First-principles data

* cubic gold (Au) (space group Im-3m): r²SCAN lattice constant a 3.279 Å
* orthorhombic SiSSe (space group Cmmm), substitutional I impurity at the Se site (I_Se), site fraction 1/16: r2SCAN+D3(BJ) lattice constant a 8.520 Å, unit cell dimension b 9.912 Å, unit-cell parameter c 3.574 Å, mean distance between the dopant and its 2 nearest neighbours 2.604 Å, per-atom volume change ΔV/V0 1.644 %
* cubic cadmium peroxide (space group Pa-3): r²SCAN lattice constant a 5.331 Å; vs observed: a = 5.313 Å (cubic)
* Zn2SiO4-V (space group Imma), Sn substituting for Si, 1 in 4: r²SCAN lattice constant a 5.820 Å, unit cell dimension b 11.75 Å, unit-cell parameter c 8.460 Å, mean distance between the dopant and its 4 nearest neighbours 1.954 Å, per-atom volume change ΔV/V0 4.589 %
* A15 Mo3Ge (space group Pm-3n), substitutional Al impurity at the Ge site (Al_Ge), dopant: Al, 25%: r²SCAN lattice constant a 4.942 Å, mean distance between the dopant and its 12 nearest neighbours 2.765 Å, per-atom volume change ΔV/V0 0.118 %
* Pd7Cu4Ga (space group P-3m1), Pt substituting for Pd (next to 6 Cu and 8 Pd), 1 in 21: r²SCAN lattice constant a 4.267 Å, unit-cell parameter c 10.45 Å, mean distance between the dopant and its 14 nearest neighbours 2.784 Å, per-atom volume change ΔV/V0 0.044 %
* tetragonal La2ScZn (space group P4mm): r²SCAN lattice constant a 3.569 Å, unit-cell parameter c 8.803 Å
* CdI2, Te substituting for I in a sheet, 1 in 24: r²SCAN lattice constant a 4.273 Å, out-of-plane distance between the outermost atoms 3.585 Å, mean distance between the dopant and its 3 nearest neighbours 2.916 Å, per-atom area change ΔA/A0 -0.656 %
* orthorhombic KGa (space group Pnma): GGA-PBEsol lattice constant a 9.895 Å, unit cell dimension b 4.463 Å, unit-cell parameter c 6.368 Å, mass density 2.570 g/cm^3, mean nearest-neighbour distance 2.955 Å, minimum nearest-neighbour distance 2.411 Å
* rhombohedral MgGd3O (space group R-3m), substitutional Zn impurity at the Mg site (Zn_Mg), site fraction 1/6: GGA-PBEsol lattice constant a 6.778 Å, unit-cell parameter c 8.327 Å, mean distance between the dopant and its 12 nearest neighbours 3.367 Å, per-atom volume change ΔV/V0 -1.122 %
* monoclinic silica (SiO2) (space group P21/c): r²SCAN lattice constant a 8.834 Å, unit cell dimension b 7.894 Å, unit-cell parameter c 8.835 Å, lattice parameter β (conventional cell) 90.26 degrees
* cubic RhCu7 (space group Fm-3m): r²SCAN lattice constant a 7.233 Å
* triclinic Sn3Si5C2Ge6 (space group P1): GGA-PBEsol lattice constant a 3.851 Å, unit cell dimension b 6.743 Å, unit-cell parameter c 12.69 Å
* Ti2Mn2VNiAl2 (space group P-4m2): r²SCAN lattice constant a 4.289 Å, unit-cell parameter c 6.126 Å, mass density 5.441 g/cm^3, mean nearest-neighbour distance 2.613 Å, average distance from V to its 14 nearest neighbors 2.824 Å
* CaCuBi (space group P-62m): r²SCAN lattice constant a 7.314 Å, unit-cell parameter c 4.588 Å, mass density 7.326 g/cm^3, mean nearest-neighbour distance 2.960 Å, minimum nearest-neighbour distance 2.858 Å
* rhombohedral tantalum disulfide (TaS2) (space group R-3m), substitutional Bi impurity at the S site (Bi_S) (site 1 of 2), site fraction 1/16: r2SCAN+D3(BJ) lattice constant a 3.363 Å, unit-cell parameter c 36.96 Å, mean distance between the dopant and its 3 nearest neighbours 2.946 Å, per-atom volume change ΔV/V0 2.952 %
* trigonal CdHg2ZnS4 (space group P3m1): r²SCAN lattice constant a 4.071 Å, unit-cell parameter c 13.48 Å
* zinc-blende GaP (space group F-43m), Hf substituting for Ga, 1 in 16: r²SCAN lattice constant a 5.483 Å, mean distance between the dopant and its 4 nearest neighbours 2.492 Å, per-atom volume change ΔV/V0 1.751 %
* monoclinic HgGa4Sb4Se (space group Cm), substitutional S impurity at the Sb site (S_Sb) (site 4 of 4), site fraction 1/12: r²SCAN lattice constant a 7.517 Å, unit cell dimension b 4.321 Å, unit-cell parameter c 17.98 Å, mean distance between the dopant and its 4 nearest neighbours 2.686 Å, per-atom volume change ΔV/V0 -0.069 %
* HgZnO2 (space group I-42d): r²SCAN lattice constant a 5.016 Å, unit-cell parameter c 9.215 Å
* alpha-zinc orthovanadate, substitutional Ge impurity at the Zn site (Ge_Zn) (site 1 of 2), site fraction 1/6: r²SCAN lattice constant a 6.111 Å, unit cell dimension b 11.52 Å, unit-cell parameter c 8.364 Å, mean distance between the dopant and its 6 nearest neighbours 2.176 Å, per-atom volume change ΔV/V0 2.287 %
* monoclinic HgZn2SeTe2 (space group Cm), substitutional I impurity at the Te site (I_Te) (site 3 of 4), dopant: I, 12.5%: r²SCAN lattice constant a 22.56 Å, unit cell dimension b 4.339 Å, unit-cell parameter c 7.642 Å, mean distance between the dopant and its 4 nearest neighbours 2.995 Å, per-atom volume change ΔV/V0 2.461 %
* orthorhombic Ni2AgZnF8 (space group Cmmm): r²SCAN (remark: not the ground state) lattice constant a 6.666 Å, unit cell dimension b 6.710 Å, unit-cell parameter c 6.425 Å
* monoclinic MnFe8Pt3 (space group P2/m), substitutional Ag impurity at the Pt site (Ag_Pt) (next to 11 Fe and 1 Mn), site fraction 1/6: GGA-PBEsol (remark: not the ground state) lattice constant a 5.149 Å, unit cell dimension b 3.791 Å, unit-cell parameter c 8.147 Å, mean distance between the dopant and its 12 nearest neighbours 2.621 Å, per-atom volume change ΔV/V0 0.550 %
* TaMo (space group P4/nmm): r²SCAN lattice constant a 3.209 Å, unit-cell parameter c 12.96 Å
* layered hexagonal MgMoN2, substitutional As impurity at the Mg site (As_Mg), site fraction 1/8: r²SCAN lattice constant a 2.916 Å, unit-cell parameter c 10.65 Å, mean distance between the dopant and its 6 nearest neighbours 2.163 Å, per-atom volume change ΔV/V0 1.591 %
* tetragonal copper aluminate (CuAl2O4) (space group I41/amd), substitutional Si impurity at the Al site (Si_Al), site fraction 1/8: GGA-PBEsol lattice constant a 5.702 Å, unit-cell parameter c 8.060 Å, mean distance between the dopant and its 6 nearest neighbours 1.809 Å, per-atom volume change ΔV/V0 -0.615 %
* tetragonal Ti2Pt2Pd (space group P4/mbm): r²SCAN lattice constant a 7.319 Å, unit-cell parameter c 2.985 Å
* Nb14WPt (space group Cmmm), V substituting for Nb (site 3 of 6), 1 in 28: r²SCAN lattice constant a 6.524 Å, unit cell dimension b 9.373 Å, unit-cell parameter c 9.141 Å, mean distance between the dopant and its 8 nearest neighbours 2.810 Å, per-atom volume change ΔV/V0 -0.737 %
* tetragonal Hf5Se4 (space group I4/m): r²SCAN lattice constant a 10.41 Å, unit-cell parameter c 3.516 Å
* YScN2 (space group Pmm2), O substituting for N (site 7 of 8), 1 in 16: r²SCAN lattice constant a 4.706 Å, unit cell dimension b 4.727 Å, unit-cell parameter c 9.403 Å, mean distance between the dopant and its 6 nearest neighbours 2.412 Å, per-atom volume change ΔV/V0 -0.407 %
* tetragonal Fr4TeO5 (space group I4), substitutional vanadium impurity at the Te site, site fraction 1/4: HSE lattice constant a 8.992 Å, unit-cell parameter c 6.391 Å, mean distance between the dopant and its 5 nearest neighbours 1.799 Å, per-atom volume change ΔV/V0 -0.356 %